DFT results

1. Y<sub>3</sub>Mg<sub>3</sub>Pd<sub>2</sub>Cu in P-62m, hexagonal: DFT (r2SCAN) resistivity × MFP, worst axis 25.0 ×10⁻¹⁶ Ω m²
2. In<sub>6</sub>Ga<sub>2</sub>Bi in C2/m, monoclinic: DFT (r2SCAN) resistivity × MFP, worst axis 15.2 ×10⁻¹⁶ Ω m²
3. Sc6PdAg5 in Cmmm: DFT (r2SCAN) resistivity × MFP, worst axis 13.9 ×10⁻¹⁶ Ω m²
4. Sc<sub>3</sub>Rh<sub>2</sub>Ge<sub>4</sub> in C2/m, monoclinic: DFT (r2SCAN) resistivity × MFP, worst axis 40.9 ×10⁻¹⁶ Ω m²
5. Zr<sub>3</sub>Fe<sub>8</sub>Al in P3m1, trigonal: DFT (r2SCAN) resistivity × MFP, worst axis 28.6 ×10⁻¹⁶ Ω m², current spin polarization 41 %
6. Ca2Pd2Cu in C2/c: DFT (r2SCAN) resistivity × MFP, worst axis 25.0 ×10⁻¹⁶ Ω m²
7. YGe<sub>2</sub> in Cmmm, orthorhombic: DFT (r2SCAN) resistivity × MFP, worst axis 37.3 ×10⁻¹⁶ Ω m²
8. YMgZn<sub>4</sub> in P6/mmm, hexagonal: DFT (r2SCAN) resistivity × MFP, worst axis 11.8 ×10⁻¹⁶ Ω m²